CoNiC4 (space group R-3m); r2SCAN meta-GGA; density of states within about 0.2 eV of the Fermi level 0.513 states/eV per atom
fcc platinum; GGA-PBE; density of states within about 0.2 eV of the Fermi level 1.877 states/eV per atom; mean Fermi velocity 4.062 10⁵ m/s
TiPtS2Se2 (space group P-3m1), +3% biaxial strain in the (0001) plane, other dimensions held; r²SCAN+rVV10 (remark: doubtful); density of states within about 0.2 eV of the Fermi level 0.242 states/eV per atom
Ag$_{3}$Cu$_{2}$NiSb$_{2}$ (space group Amm2); GGA-PBE; density of states within about 0.2 eV of the Fermi level 0.357 states/eV per atom
Ga$_{3}$N$_{2}$As (space group P3m1); GGA-PBEsol; density of states within about 0.2 eV of the Fermi level 0.141 states/eV per atom
ZrPt$_{2}$SeTe$_{5}$ (space group P3m1); DFT-LDA; density of states within about 0.2 eV of the Fermi level 0.312 states/eV per atom
arsenic (As) (space group Pm$\bar{3}$m); WC; density of states within about 0.2 eV of the Fermi level 0.414 states/eV per atom
WSi (space group Cmmm), constrained to the TiSi lattice; LAK; density of states within about 0.2 eV of the Fermi level 0.696 states/eV per atom; mean Fermi velocity 7.102 10⁵ m/s
PtNiSi$_{2}$ (space group Pmn2$_{1}$); AM05; density of states within about 0.2 eV of the Fermi level 0.270 states/eV per atom
WPb$_{2}$ (space group P6$_{2}$22); DFT-LDA; density of states within about 0.2 eV of the Fermi level 0.641 states/eV per atom
Laves phase RbBi$_{2}$, constrained to the CsBi$_{2}$ lattice; PBEsol+D3(BJ) (remark: doubtful: the k-mesh, or the interpolation on it, may be too coarse); density of states within about 0.2 eV of the Fermi level 0.657 states/eV per atom
MoSnS$_{4}$, 2D form, constrained to the VSnS$_{4}$ lattice; BLYP; density of states within about 0.2 eV of the Fermi level 0.395 states/eV per atom